First-principles data

Task: estimate the PET-OMat-S (machine-learned potential) result for cubic Cu6SnSb (Fm-3m) (remark: without LO-TO splitting).
Answer: highest Γ-point phonon frequency 199 1/cm

Task: estimate the HISS+SOC result for monoclinic WNbS2TeSe (Pm).
Answer: D(E) averaged from about 0.4 eV below to about 0.4 eV above EF 0.261 states/eV per atom

Task: estimate the r2SCAN+rVV10 result for trigonal Sn2TiS3Se3 (P3m1).
Answer: E_f -0.80 eV atom⁻¹

Q: What does LDA give for Ge2SeTe (R3m) (+1.5% uniaxial strain along [1-100])?
A: The lowest optical phonon frequency at Γ (imaginary shown as negative) is 58.51 1/cm.

Task: estimate the r2SCAN result for monoclinic CaMg5Se6 (C2/m) (pressure: 4 GPa).
Answer: maximum first-shell Mg–neighbour separation r_max 2.744 angstrom and volumetric strain -5.504 %

Q: What does HSEsol give for monoclinic NbP2 (C2/m) (+0.5% isotropic strain within the (001) plane) (remark: doubtful: the cell isn't fully relaxed)?
A: The V/N is 15.6 Å3/atom.

Q: What does PET-OMat-S (machine-learned potential) give for hexagonal Nb4C2SnS (P-6m2)?
A: The bulk modulus is 165 GPa.

Task: estimate the HISS+SOC result for orthorhombic FrK3Br4 (Cmmm).
Answer: lowest optical phonon frequency at Γ (imaginary shown as negative) 32.59 1/cm

Task: estimate the HSE06 result for sinoite (Si2N2O).
Answer: computed lowest direct band-gap energy E_dir 6.578 eV

Q: What does r2SCAN+D3(BJ) give for hexagonal TeAsCl (P63mc) (uniaxially strained by -2.4% along [1-100])?
A: The V/N is 26.5 Å3/atom.

Task: estimate the Stillinger-Weber (force field) result for monoclinic ordered Cd0.5Hg0.25Zn0.25Te0.25Se0.5S0.25 (Pm).
Answer: V/N 27.1 Å3/atom

Task: estimate the PET-OMat-S (machine-learned potential) result for monoclinic CuBSe2 (C2/m).
Answer: E_f -0.07 eV atom⁻¹

Task: estimate the rVV10 result for rhombohedral BaPbI (R-3m) (uniaxially strained by +2% along [11-20]).
Answer: computed bandgap 0.00 eV

Q: What does HSE06 give for NbTiAl (Imma)?
A: The computed bandgap is 0.00 eV.

Q: What does r2SCAN give for ScZrN (P-6m2) (+1.5% biaxial strain in the (11-20) plane, other dimensions held) (remark: without LO-TO splitting)?
A: The highest Γ-point phonon frequency is 524 1/cm.

Task: estimate the HSE06 result for orthorhombic SrZn2GaGe (Imm2).
Answer: computed bandgap 0.00 eV